Nb3Co4Ge4 in Immm
functional: DFT (PBEsol)
enthalpy of formation: -0.44 eV atom⁻¹

BiTlF6 in Fm-3m, +2.4% uniaxial strain along [001], other dimensions held
functional: GLLB-SC
computed lowest direct bandgap: 4.331 eV

V9Se8 in P1
functional: PET-OMAD-S (machine-learned potential)
remark: without LO-TO splitting
maximum zone-center phonon frequency (no LO-TO splitting): 328 cm⁻¹

PtPd2Zn6 in C2/m, (001) biaxial strain, ε = -1.5%
functional: DFT (PBEsol)
computed band gap: 0.00 eV

GeMg4O5 in I4/mmm
functional: DFT (r2SCAN)
computed band gap: 0.00 eV

Ti6CuP2 in P-62m
functional: DFT (PBEsol)
crystallographic density D_x: 5.224 g/cc
average nearest-neighbor distance: 2.513 angstrom
unit-cell parameter a: 6.726 angstrom
c-axis lattice parameter: 3.348 angstrom
average distance from the Ti site to the atoms in its nearest-neighbour shell: 2.780 angstrom

SrSO in Imm2
functional: GW (G0W0 from r2SCAN)
computed lowest direct bandgap: 3.914 eV

Ti3SeTe5 in P3m1, +4.5% shear, axes [1-100] and [11-20]
functional: r2SCAN+D3(BJ)
average nearest-neighbor distance: 2.695 angstrom
minimum first-shell coordination distance d_min of Se: 2.534 angstrom
longest Se–X distance (X = first-shell neighbor): 2.568 angstrom

USbS in P4/nmm
functional: MACE-MPA-0 (machine-learned potential)
bulk modulus: 75 GPa

Zr2Au2C in R-3m
functional: DFT (PBEsol)
stiffness matrix element C33: 249.1 GPa
stiffness matrix element C44: 73.87 GPa
ν_H: 0.331
speed of sound (longitudinal, polycrystalline): 4.387 km s⁻¹
transverse wave speed c_T in a polycrystalline solid: 2.203 km s⁻¹
θ_D from elastic constants: 286.7 K

Cd3Zn3S2Se4 in P3m1
functional: Stillinger-Weber (force field)
remark: without LO-TO splitting
maximum zone-center phonon frequency (no LO-TO splitting): 419 cm⁻¹

MnBiO4 in I4_1/amd, two-up, two-down spin sequence
functional: DFT (PBEsol)
average nearest-neighbor distance: 1.815 angstrom

SrLaVO4 in Cmcm
functional: HISS
net spin moment: 0.29 μB per atom

Sn3Ge12Si in R3m, (0001) biaxial strain, ε = +0.8%
functional: DFT (r2SCAN)
computed band gap: 0.00 eV

Ta2Cr2AlC3 in P6_3/mmc, (0001) biaxial strain, ε = +0.5%
functional: DFT (r2SCAN)
net spin moment: 0.38 μB per atom

Sr3Zn2P4 in C2/m
functional: PET-MAD-S 1.6 (machine-learned potential)
lowest ω_opt(Γ) (< 0 if imaginary): 91.27 cm⁻¹